Simulation summary

Q: What does transition-state theory on optB88-vdW//r2SCAN+rVV10 give for the reaction O-H* + WF6 → O-WF5* + HF at a full inhibitor layer of bis(dimethylamino)dimethylsilane (bound by SiMe2(NMe2)2 + H* → SiC4H12N* + C2H7N; 2.1 per nm²) on a-SiO$_{2}$ slab with 4.1 surface OH per nm² (surface cell area 1.45 nm², p = 10 Pa) (remark: not checked against measurements; one patch of a glass that a learned potential made; the slab has a lower form; with estimated vibrations)?
A: The log10 of the site-normalized net reaction rate in s⁻¹ at 250 °C, with competing channels neglected is -9.1, the log10 of the site-normalized net reaction rate in s⁻¹ at 400 °C, with competing channels neglected is -7.4 and the log10 of the site-normalized net reaction rate in s⁻¹ at 550 °C, with competing channels neglected is -6.2.

Q: What does transition-state theory on optB88-vdW//r2SCAN+rVV10 give for the reaction Mo(CO)6 → Mo(CO)5* + CO* at a full inhibitor layer of trichloro(propyl)silane (bound by Si(nPr)Cl3 → SiC3H7* + 3 Cl*; 1.3 per nm²), less one molecule per cell, on bare W(110) (1.48 nm² cell, gas at 10 Pa) (remark: not checked against measurements; from a constrained structure, not a true saddle; with estimated vibrations)?
A: The log10 of the site-normalized net reaction rate in s⁻¹ at 150 °C, with competing channels neglected is 4.1, the log10 of the site-normalized net reaction rate in s⁻¹ at 250 °C, with competing channels neglected is 3.8 and the log10 of the site-normalized net reaction rate in s⁻¹ at 350 °C, with competing channels neglected is 3.3.

Task: estimate the transition-state theory on HSE06-D3(BJ)//r2SCAN+rVV10 result for the reaction O-H* + Ru(tmm)(CO)3 → O-Ru(CO)3(tmm·H)* (Ru(tmm)(CO)3 = tricarbonyl(trimethylenemethane)ruthenium) on beta-Si$_{3}$N$_{4}$ (0001) with 6.0 OH and 6.0 NH groups per nm² (surface cell area 1.50 nm², p = 10 Pa) (remark: r2SCAN+rVV10 missed its lab check on sticking probabilities; a lower path may exist; the product can fall back, so it assumes a further step that takes 1 s; the slab has a lower form).
Answer: log10 of the site-normalized net reaction rate in s⁻¹ at 150 °C, with competing channels neglected -10.2, log10 of the site-normalized net reaction rate in s⁻¹ at 250 °C, with competing channels neglected -10.0, log10 of the site-normalized net reaction rate in s⁻¹ at 350 °C, with competing channels neglected -10.7 and log10 of the site-normalized net reaction rate in s⁻¹ at 450 °C, with competing channels neglected -11.1